We ran LDA on Zr3WSSe7 (space group Pm) (remark: doubtful: it includes the strain energy of another functional's geometry) and found that its formation enthalpy is -1.02 eV per atom.
When ordered AgInSe0.5S0.5Te (space group P1) is calculated with mTASK, the directional harmonic mean hole mass ⟨1/mh*⟩⁻¹ is 0.305 m_e.
When Sc3Ru2Au (space group P4/mmm) is calculated with HSEsol, the calculated electronic band gap is 0.00 eV.
We ran PBEsol on Li3SbS4 (space group P-43m) (-0.5% biaxial strain in the (001) plane) (remark: without LO-TO splitting) and found that its ω_max(Γ) is 405 cm-1.
When MoZr3STe7 (space group P3m1) is calculated with r2SCAN, the density of states within about 0.4 eV of the Fermi energy is 0.426 states/eV per atom.
We ran PET-OMat-S (machine-learned potential) on NiCu2 (space group I4/mmm) and found that its lowest Γ-point phonon frequency excluding acoustic modes (imaginary reported as negative) is 160.7 cm-1.
We ran PBEsol+U on ordered Mg0.5Zn0.5Sc2O4 (space group R3m) (on the lattice of MgZnGa4O8) and found that its calculated electronic band gap is 3.96 eV.
We ran PET-OMat-S (machine-learned potential) on Sc3Ir3Co3AlIn2 (space group Imm2) and found that its isotropic shear modulus μ (Hill approximation) is 69.29 GPa, its modulus of elasticity (Hill average) is 181.2 GPa, its largest normal-mode wavenumber at the simulation cell's Brillouin-zone center is 302.9 cm-1, its alloy formation enthalpy from the F-43m parent compounds ScIrCoAl and ScIrCoIn is -1.119 meV/atom, its ν_VRH is 0.307 and its aggregate compressional wave velocity VP is 4.947 km/s.
We ran PET-OMat-S (machine-learned potential) on ordered Sn0.25Si0.25Ge0.5 (space group P3m1) (+1.5% uniaxial strain along [1-100]) and found that its strain energy Es is 1.541 meV/atom and its tension-positive uniaxial stress is 1.284 GPa.
We ran optB86b-vdW on PtGe2 (space group Fm-3m) (on the lattice of PtSn2) (remark: without LO-TO splitting) and found that its ω_max(Γ) is 77 cm-1.
When MgTe (space group R-3m) (-1% uniaxial strain along [11-20]) is calculated with r²SCAN+D3(BJ), the strain energy Es is 0.375 meV/atom and the tension-positive uniaxial stress is -0.373 GPa.
We ran PBEsol+DMFT on TiIrCdAl (space group F-43m) and found that its largest screened d-shell local moment in the paramagnetic phase is 0.070 μB and its maximum equal-time d-shell moment is 1.627 μB.